Simulation summary

Rb7Na3Er4(IO3)F21 [R3m], gap: G0W0 by G₀W₀@r2SCAN (remark: 4f levels left out) → calculated least direct gap by G0W0, before the exciton 8.29 eV
MoO3 [P-62m], gap: G0W0 by G₀W₀@r2SCAN → calculated least direct gap by G0W0, before the exciton 3.86 eV
CsAlTiO4 [Pna21], gap: G0W0 by G₀W₀@r2SCAN → calculated least direct gap by G0W0, before the exciton 7.57 eV
KCa3GaAl2Ge3O14 [P1] by G₀W₀@r2SCAN → calculated least direct gap by G0W0, before the exciton 6.58 eV
Na2MgNb4O8 [P2/m] by G₀W₀@r2SCAN → calculated least direct gap by G0W0, before the exciton 2.43 eV
Dy4Mg2ZrGeO12 [P-1], gap: G0W0 by G₀W₀@r2SCAN (remark: 4f levels left out) → calculated least direct gap by G0W0, before the exciton 7.12 eV
Li3TlF6 [Pna21], gap: G0W0 by G₀W₀@r2SCAN → calculated least direct gap by G0W0, before the exciton 7.10 eV
(C2H6)(CH4)(HCl)2(PBrF2) [P1], gap: G0W0 by G₀W₀@r2SCAN → calculated least direct gap by G0W0, before the exciton 8.76 eV
zirconium molybdate [C2/m] by derived from G₀W₀@r2SCAN → calculated least direct gap by G0W0, before the exciton 4.98 eV